DFT results

Crystal & Symmetry & Functional & Electron mass in a direction 17° away from the perpendicular to the b–c plane [m_0] & Electron effective mass in a direction tilted 17 degrees from the c axis [m_0] & Electron effective mass along [010] [m_0] \\
\hline
Ba3P14 & P21/c, monoclinic & DFT (r2SCAN) & 0.65 & 0.96 & 1.5 \\